Computed values

* BeLaRuZn [Pmma]: r²SCAN+rVV10 calculated band-gap energy 0.00 eV
* arsenic(III) oxide [P321]: HSE06+D3 calculated band-gap energy 3.94 eV [expt.: As2O3 (monoclinic, P21/c): band gap 4.0 eV]